Computed values

Task: estimate the HSEsol result for Au2CdGeS3Se in Cm.
Answer: calculated direct gap Eg,dir 1.298 eV and reciprocal of the direction-averaged inverse hole effective mass 0.491 mₑ

Task: estimate the PET-OMat-S (machine-learned potential) result for Cd6S4SeTe in P3m1.
Answer: elastic stiffness coefficient c44 13.50 GPa, VRH Poisson's ratio 0.352, longitudinal acoustic velocity (polycrystalline average) 3.716 km/s, polycrystalline transverse sound velocity 1.778 km/s and elastic Debye temperature θD 195.2 K